Calculated properties

Ta₂PtAl₃ (P6₃/mmc, No. 194)
functional: hybrid DFT (HSE06)
calculated bandgap energy: 0.0 eV

Ba₃Sr₃S₂Se₄ (Cm, No. 8)
functional: DFT (LDA)
remark: doubtful
electron effective mass: 0.39 m_e